a-InGaZnO (In:Ga:Zn = 3:2:1), In atom (with a share of the trapped electrons; neighbours O at 2.11, 2.18, 2.21 and 2.37 Å; nearest metal In at 2.88 Å; 5.15 Å from the defect) at interstitial H (charge -1; as a hydroxyl; nearest metals Zn at 2.4 Å, Zn at 2.6 Å, Ga at 2.7 Å, In at 2.7 Å and In at 3.0 Å) by r2SCAN meta-GGA (remark: such values missed their lab check, which had only other elements; a learned potential made the glass; metals trap two of the electrons, and in HSE06 such forms are almost never as stable as charge +1; includes a lasting rearrangement of the glass) → QCC C_Q for In-115 372 MHz, electric field gradient asymmetry parameter 0.09